Calculated properties

Task: estimate the r²SCAN result for AgCu2Cl4 in P-42m (under an applied pressure of 1 GPa) (remark: doubtful: the average over energy may be far from the value at the Fermi level itself, and can even change the other way).
Answer: DOS near EF (about ±0.2 eV) 1.045 states/eV per atom